DFT results

Calculations on the Σ = 3 (111)/[1$\bar{1}$0] symmetric tilt boundary in CsCl-structured RhAl (tensile loading along the GB normal, 0 K, lateral cell constrained, 28 sites, minimum in-plane width 4.2 Å, GBs 12 Å apart, E$_{cut}$ = 450 eV, strain referred to the clean bicrystal length) with r²SCAN (remark: not fully relaxed) yield a largest void radius at 18% strain (measured to the nearest nucleus) of 3.1 angstrom and a largest lateral relative displacement of neighbouring atom pairs at 18% strain of 2.2 angstrom.